DFT results

Within HSE, monoclinic YCuMgSe3 (P21/m, No. 11) is found to have an electronic permittivity of 7.26, a refractive index of 2.70, a birefringence of 0.223, a reflectance below the gap of 0.210 and an electronic polarisability of 20.8 Å³ per formula unit.
In the lab, Lu2O2S (P-3m1) shows a density of 9.02 g/cm³ (hexagonal). trigonal Lu2O2S (P-3m1, No. 164) was studied in r²SCAN, where its energy above hull equals 0.0 meV/atom, its cohesive energy equals 6.92 eV/atom and its density equals 8.95 g/cm³.
cubic HfSn (P213, No. 198) was studied in PBEsol with spin–orbit coupling, where its phonon energy below which half of the resistivity at 77 K lies equals 7.1 meV.
Within HSE06 with spin–orbit coupling, electrons in Sr2YNbO6 (P21/c) is found to have a Seebeck coefficient at 300 K (doping 1e+18 per cm³) of -498 μV/K, a Seebeck coefficient at 300 K (doping 1e+19 per cm³) of -306 μV/K, a Seebeck coefficient at 300 K (doping 1e+20 per cm³) of -167 μV/K and a Seebeck coefficient at 300 K (doping 1e+21 per cm³) of -97 μV/K.
N-type carriers in triclinic Sr2WN3 (P-1, No. 2) was studied in HSE06 with spin–orbit coupling, where its Seebeck coefficient at 300 K (doping 1e+18 per cm³) equals -515 μV/K, its Seebeck coefficient at 300 K (doping 1e+19 per cm³) equals -318 μV/K, its Seebeck coefficient at 300 K (doping 1e+20 per cm³) equals -139 μV/K and its Seebeck coefficient at 300 K (doping 1e+21 per cm³) equals -35 μV/K.
monoclinic ordered Ba1.5Sr0.5MgSi2O7 (Cm, No. 8) was studied in r²SCAN, where its strongest Raman line equals 890 cm-1, its strongest Raman line percent of area equals 19, its strongest Raman line efficiency equals 15 ×10⁻⁹ per cm per sr, its total Raman efficiency equals 79 ×10⁻⁹ per cm per sr and its mean electronic permittivity equals 2.80.
CuNiF6 (R-3) was studied in r²SCAN+U, where its rms displacement along one axis at 0 K (Cu) equals 0.037 Å, its rms displacement along one axis at 0 K (Ni) equals 0.037 Å and its rms displacement along one axis at 0 K (F) equals 0.061 Å.
Nb3Sb2Te5 (I-43m) was studied in r²SCAN, where its mean longitudinal polar phonon equals 22 meV.
Within r²SCAN with spin–orbit coupling, valence-band holes in tetragonal ZnGeAs2 (P-4m2, No. 115) (remark: The undoped crystal's own electrons and holes change the coefficient by 10 μV/K or more up to 10²⁰ per cm³ at 300 K, up to 10²⁰ at 600 K and up to 10²⁰ at 900 K, and the second set's often at heavier doping and lower temperature too. Those values, of which some even have their sign reversed, hang on the overlap, and on giving electrons and holes the same relaxation time. r2SCAN can close a real gap) is found to have a Seebeck coefficient at 900 K (doping 1e+18 per cm³) of -12 μV/K, a Seebeck coefficient at 900 K (doping 1e+19 per cm³) of -6 μV/K, a Seebeck coefficient at 900 K (doping 1e+20 per cm³) of 51 μV/K and a Seebeck coefficient at 900 K (doping 1e+21 per cm³) of 101 μV/K.
tetragonal NiCoCrO4 (P4122, No. 91) was studied in r²SCAN+U, where its rms displacement at 298 K (O, c) equals 0.070 Å and its rms displacement at 298 K (O, perpendicular to c) equals 0.071 Å.
Valence-band holes in orthorhombic Mg3V2O8 (Cmce, No. 64) was studied in HSE06 with spin–orbit coupling, where its Seebeck coefficient at 600 K (doping 1e+18 per cm³) equals 747 μV/K, its Seebeck coefficient at 600 K (doping 1e+19 per cm³) equals 548 μV/K, its Seebeck coefficient at 600 K (doping 1e+20 per cm³) equals 351 μV/K and its Seebeck coefficient at 600 K (doping 1e+21 per cm³) equals 164 μV/K.
IrP2O7 (P-1) was studied in r²SCAN, where its highest phonon frequency equals 1218 cm-1, its highest longitudinal phonon frequency at gamma equals 1211 cm-1, its mean phonon frequency equals 522 cm-1, its Debye temperature of the mean phonon frequency equals 1002 K, its widest phonon gap equals 125 cm-1 and its zero point energy equals 97.1 meV/atom.
BaRu2O6 (P-31m) was studied in r²SCAN, where its mean linear thermal expansion at 300 K equals 4.1 ppm/K, its mean linear thermal expansion from 300 to 1000 K equals 5.2 ppm/K, its fully quasi harmonic thermal expansion at 300 K equals 4.2 ppm/K, its mean Gruneisen parameter at 300 K equals 0.52, its thermal pressure at 300 K equals 1.1 MPa/K and its zero point swelling equals 0.49 % of volume.
Within r²SCAN, perovskite SrIrO3 (Pnma, No. 62) is found to have a rms displacement along one axis at 298 K (Sr) of 0.083 Å, a rms displacement along one axis at 298 K (Ir) of 0.056 Å and a rms displacement along one axis at 298 K (O) of 0.095 Å.
Within r²SCAN with spin–orbit coupling, orthorhombic Dy2B4C (Immm, No. 71) (remark: The undoped crystal's own electrons and holes change the coefficient by 10 μV/K or more up to 10²¹ per cm³ at 300 K, up to 10²¹ at 600 K and up to 10²¹ at 900 K, and the second set's often at heavier doping and lower temperature too. Those values, of which some even have their sign reversed, hang on the overlap, and on giving electrons and holes the same relaxation time. r2SCAN can close a real gap) is found to have a undoped carriers of each sign (300 K) of 2.3e+21 per cm³, a undoped carriers of each sign (600 K) of 2.4e+21 per cm³ and a undoped carriers of each sign (900 K) of 2.5e+21 per cm³.
Within r²SCAN, monoclinic Ba2BiCmO6 (P21/c, No. 14) is found to have a mean phonon frequency (Ba) of 92 cm-1, a mean phonon frequency (Bi) of 163 cm-1, a mean phonon frequency (Cm) of 113 cm-1 and a mean phonon frequency (O) of 328 cm-1.